Computed values

crystal & system & method & remark & result \\
\hline
near-interface In_Si in an a-SiO₂/a-InGaZnO₄ stack & at a depth of 5.8 Å in amorphous SiO₂ from interface 2, 4-fold coordinated by O & HISS & one site in one model; a metastable level in HSE06; involves a charge at which the stack's own anions bond to each other; not converged with the cell's size; the same calculation in HSE06 missed its lab check & transition level above valence band of amorphous InGaZnO4 (+1/0) 2.63 eV \\
the reaction CHCCHCC* → CHCC* + CHC* on Al/Ir-terminated IrAl(110) precovered with 15.6 Al per nm² & 1.02 nm² cell & harmonic transition-state theory on optB88-vdW//rev-vdW-DF2 & the same calculation in rev-vdW-DF2 missed its lab check on clean surfaces' barriers; the surface itself rearranges; the barrier may be too high, as the path starts above the reactants' lowest state & log10 of the forward rate constant in s⁻¹ (200 °C) -3.5; log10 of the forward rate constant in s⁻¹ (300 °C) -0.5; log10 of the forward rate constant in s⁻¹ (400 °C) 1.6 \\
interstitial O near the interface of SiO2 on Si3N4 & 3.0 Å into the amorphous SiO2 from interface 1, bonded to 2 Si at charge 0, bonded to 2 Si at charge -2, Fermi level at the VBM of amorphous Si3N4, against O2 molecules & DFT-r2SCAN & one site in one model; its depth differs with its charge; not checked against measurements & formation energy (charge -1) 1.96 eV \\
(2×1)-reconstructed Si(100) surface with each dimer atom capped by a single Br & etch step (*Si)2(*SiBr)SiBr + H2O(g) → (*Si)2(*SiBr)Si(OH) + HBr(g) (H2O replacing Br), A_cell = 1.18 nm² & HSE06-D3(BJ)//r²SCAN+rVV10 & its k-points omit Γ, so the gap may be too wide; the saddle covers only a later part of the step; the saddle may be that of another motion & calculated gap of the thin slab with its surface states (at the transition state) 1.95 eV \\
clean Ir(111) & surface Ir atom (bonded to 9 Ir, and to C of the adsorbate; 0.1 Å above the adsorbate-free surface's top heavy atom) beside the adsorbed product of the step AlMe2(OiPr) → AlMe(OiPr)* + Me*, adsorbed at an areal density of 0.98/nm² & r²SCAN ΔSCF on r²SCAN+rVV10 geometries & its lab check passed, but had no case like this; the product may have lower forms & core-level Ir 4f7/2 binding energy (from the Fermi level, calibrated to one measured line) 60.50 eV; core-level Ir 4f7/2 binding-energy shift (relative to the substrate's own line) -0.31 eV; initial-state part of the Ir 4f7/2 shift (relative to the substrate's own line) -0.42 eV; final-state (screening) part of the Ir 4f7/2 shift (relative to the substrate's own line) 0.11 eV \\
the aqueous cleavage of the Ge-O bond of GeF3-OSi(OH)3 (a cluster model of a silicate of Ge) by H2O2 (keeping its O-O bond) & 3 further explicit waters, etchant at 1 mol/L, associative path & LC-ωPBE-D3(BJ)/SMD//B3LYP-D4 & this method missed its lab check; the change with temperature is unreliable; counts from a minimum that may not be reached & log10 of the Eyring rate per bond in s⁻¹ (80 °C, 1 mol/L of etchant) 5.8 \\
a-InGaZnO (In:Ga:Zn = 2:1:2) & Zn atom (neighbours O at 1.91, 1.93 and 2.05 Å; H at 1.70 Å; nearest metal Zn at 2.52 Å; 1.7 Å from the defect) at an O vacancy holding one H (charge +1; as H on metal; the missing O was bonded to 1 In and 3 Zn; nearest metals Zn at 1.9 Å, Zn at 2.3 Å, Zn at 2.5 Å, In at 2.8 Å and Zn at 3.8 Å) & LAK on r²SCAN geometries & such values missed their lab check; a learned potential made the glass; the sign means little, as η is near 1 & quadrupole coupling C_Q of ⁶⁷Zn 20.2 MHz; field-gradient asymmetry η 0.98 \\
a-InGaZnO (In:Ga:Zn = 4:1:1) & O atom (neighbours Ga at 1.82 Å (which has 4 O), In at 2.08 Å (5 O), In at 2.11 Å (4 O); 2.57 Å from the defect) at an O vacancy (charge 0; the missing O was bonded to 2 In and 1 Ga; nearest metals In at 1.3 Å, In at 1.9 Å, Ga at 2.6 Å, Zn at 3.1 Å and In at 3.9 Å) & r²SCAN ΔSCF & not checked against measurements; a learned potential made the glass & core-level O 1s binding-energy shift (relative to its element's mean in the defect-free film) -0.05 eV \\